DFT results

[scalar-relativistic r2SCAN] pair of neutral Rb and Ir atoms in vacuum, positive sign corresponds to δ+ on Ir, lowest electronic state obtained: dipole moment (0.35 Å apart) = -2.41 D, dipole moment (0.4 Å apart) = -3.29 D, dipole moment (0.45 Å apart) = -2.61 D, dipole moment (0.5 Å apart) = 1.24 D, dipole moment (0.6 Å apart) = 3.45 D, dipole moment (0.7 Å apart) = 2.24 D
[ωB97M-V without VV10//ωB97X-D3(BJ)] gaseous SeO2(OH), name: hydroxodioxoselenium: dipole moment = 2.59 D
[PBE0-D3(BJ)] gaseous Ge(OMe)2: dipole moment = 1.34 D, HOMO energy = -7.50 eV, computed HOMO-LUMO gap = 5.97 eV, zero-point energy = 219.2 kJ/mol, standard entropy at 298 K = 364 J/(mol K), harmonic wavenumber of the strongest infrared band = 1103 cm-1
[PBE0-D3(BJ)] gaseous Ru(CO)3(tBu-dad), tBu-dad: 1,4-di-tert-butyl-1,4-diazabutadiene: dipole moment = 4.01 D, HOMO energy = -5.03 eV, computed HOMO-LUMO gap = 3.12 eV, zero-point energy = 832.2 kJ/mol, standard entropy at 298 K = 620 J/(mol K), harmonic wavenumber of the strongest infrared band = 2064 cm-1
[PBE0-D3(BJ)] gaseous NiBr: dipole moment = 4.56 D, HOMO energy = -6.71 eV, computed HOMO-LUMO gap = 3.74 eV, zero-point energy = 1.9 kJ/mol, standard entropy at 298 K = 253 J/(mol K), harmonic wavenumber of the strongest infrared band = 322 cm-1
[ωB97M-V without VV10//ωB97X-D3(BJ)] gaseous HCOF, name: formyl fluoride: dipole moment = 2.13 D
[ωB97X-D3(BJ)] gaseous Ir(CH2CHCHCH2)(SiH3): dipole moment = 1.17 D
[scalar-relativistic r2SCAN] pair of neutral Ga and Mo atoms in vacuum, positive sign corresponds to δ+ on Mo, lowest electronic state obtained: dipole moment (1.3 Å apart) = 2.73 D, dipole moment (1.4 Å apart) = 2.92 D, dipole moment (1.5 Å apart) = 2.87 D, dipole moment (1.6 Å apart) = 2.76 D, dipole moment (1.8 Å apart) = 2.65 D, dipole moment (2 Å apart) = 0.89 D
[PBE0-D3(BJ)] gaseous GaMe2(NH2): dipole moment = 0.13 D, HOMO energy = -7.02 eV, computed HOMO-LUMO gap = 6.63 eV, zero-point energy = 254.1 kJ/mol, standard entropy at 298 K = 360 J/(mol K), harmonic wavenumber of the strongest infrared band = 271 cm-1
[PBE0-D3(BJ)] gaseous [TaBr5]2: dipole moment = 0.00 D, HOMO energy = -8.11 eV, computed HOMO-LUMO gap = 4.11 eV, zero-point energy = 24.3 kJ/mol, standard entropy at 298 K = 698 J/(mol K), harmonic wavenumber of the strongest infrared band = 268 cm-1
[PBE0-D3(BJ)] gaseous LiI: dipole moment = 7.27 D, HOMO energy = -6.36 eV, computed HOMO-LUMO gap = 4.84 eV, zero-point energy = 3.0 kJ/mol, standard entropy at 298 K = 232 J/(mol K), harmonic wavenumber of the strongest infrared band = 501 cm-1
[ωB97M-V without VV10//ωB97X-D3(BJ)] gaseous SiMe2(NCO), name: (isocyanato)dimethylsilicon: dipole moment = 2.89 D